Computed values

According to DFT-PBEsol, Hf₂O (Pnnm) has a near-Fermi-level density of states (DOS, window half-width ≈ 0.2 eV) of 0.313 states/eV per atom.
According to DFT-r2SCAN, the VWZr₂C₄(112̄0) surface (R3m) (7.9 Å film) has a near-Fermi-level density of states (DOS, window half-width ≈ 0.2 eV) of 0.364 states/eV per atom.
According to r²SCAN+SOC, the LaSrSi₃(100) surface (Cmcm) (9.0 Å film) (remark: doubtful) has a near-Fermi-level density of states (DOS, window half-width ≈ 0.2 eV) of 0.696 states/eV per atom.
According to DFT-HSE06, the (11-20) surface of Ba2RhNi (R3m) (4.2 Å film) has a near-Fermi-level density of states (DOS, window half-width ≈ 0.2 eV) of 0.499 states/eV per atom, a spin polarisation near the Fermi level of -1.50 % and a maximum local spin moment of 1.044 Bohr magnetons.
At the DFT-r2SCAN level, the GaCu₂BaS₄(100) surface (I4̄2m) (12.7 Å film) shows a near-Fermi-level density of states (DOS, window half-width ≈ 0.2 eV) of 0.748 states/eV per atom.
At the r²SCAN-L level, disilicon carbide (I4₁/amd) shows a near-Fermi-level density of states (DOS, window half-width ≈ 0.2 eV) of 0.119 states/eV per atom.
According to DFT-PBEsol, the (001) surface of Ti2TaGe6 (C222) (13.5 Å film) has a near-Fermi-level density of states (DOS, window half-width ≈ 0.2 eV) of 0.683 states/eV per atom.
According to BEEF-vdW, Ga₂Y₄O (I4/mmm) has a near-Fermi-level density of states (DOS, window half-width ≈ 0.2 eV) of 0.516 states/eV per atom.
At the DFT-PBEsol level, the Al₃MnZr₃Si₂(101̄0) surface (P6̄2m) (11.4 Å film) shows a near-Fermi-level density of states (DOS, window half-width ≈ 0.2 eV) of 0.519 states/eV per atom.
According to r²SCAN+D3(BJ), the (111) surface of Na (Im-3m) (19.3 Å film) (remark: doubtful) has a near-Fermi-level density of states (DOS, window half-width ≈ 0.2 eV) of 0.556 states/eV per atom.
At the WC level, a (110) film of GaZnSc₂ (about 9 Å thick, with In for the outermost Ga) shows a near-Fermi-level density of states (DOS, window half-width ≈ 0.2 eV) of 0.907 states/eV per atom.
At the r²SCAN+rVV10 level, NiTa₂S₄ (P3̄m1) shows a near-Fermi-level density of states (DOS, window half-width ≈ 0.2 eV) of 0.349 states/eV per atom and a spin polarisation near the Fermi level of -18.99 %.
According to r²SCAN+D3(BJ)-ATM, the ZnRuZr₂(110) surface (P4/mmm) (11.5 Å film) has a near-Fermi-level density of states (DOS, window half-width ≈ 0.2 eV) of 0.520 states/eV per atom.
According to DFT-PBEsol, the (100) surface of Ta4MoC4 (I4/m) (10.4 Å film) has a near-Fermi-level density of states (DOS, window half-width ≈ 0.2 eV) of 0.482 states/eV per atom.
At the DFT-r2SCAN level, FeSr₂BaO₅ (Immm) (remark: doubtful) shows a near-Fermi-level density of states (DOS, window half-width ≈ 0.2 eV) of 0.298 states/eV per atom and a spin polarisation near the Fermi level of 99.97 %.
At the DFT-PBEsol level, the AuScY₂(100) surface (Imm2) (3.6 Å film) shows a near-Fermi-level density of states (DOS, window half-width ≈ 0.2 eV) of 1.840 states/eV per atom.
According to DFT-PBEsol, In₄Sr₃Ge₂ (C2/m) has a near-Fermi-level density of states (DOS, window half-width ≈ 0.2 eV) of 0.241 states/eV per atom.
According to vdW-DF3-opt2, the Bi₃PtBa(010) surface (Pmn2₁) (13.1 Å film) has a near-Fermi-level density of states (DOS, window half-width ≈ 0.2 eV) of 0.483 states/eV per atom.
According to MGGAC, the Zn₂Ca₂SiGe(112̄0) surface (P6̄m2) (6.3 Å film) has a near-Fermi-level density of states (DOS, window half-width ≈ 0.2 eV) of 0.276 states/eV per atom.
At the DFT-HSE06 level, the (001) surface of Mg4YAg (Pmma) (22.9 Å film) shows a near-Fermi-level density of states (DOS, window half-width ≈ 0.2 eV) of 0.476 states/eV per atom.
According to DFT-PBEsol, the In₆Ir₄Sr(001) surface (I4̄2m) (5.0 Å film) has a near-Fermi-level density of states (DOS, window half-width ≈ 0.2 eV) of 1.025 states/eV per atom.
At the vdW-DF3-opt1 level, the AlZr₄(110) surface (I4/m) (19.8 Å film) shows a near-Fermi-level density of states (DOS, window half-width ≈ 0.2 eV) of 1.387 states/eV per atom.
At the DFT-PBEsol level, the Pd₃Ir(100) surface (I4/mmm) (7.8 Å film) shows a near-Fermi-level density of states (DOS, window half-width ≈ 0.2 eV) of 1.520 states/eV per atom.
According to HISS, the PtLaGe₃(100) surface (I4mm) (9.0 Å film) (remark: doubtful) has a near-Fermi-level density of states (DOS, window half-width ≈ 0.2 eV) of 0.203 states/eV per atom.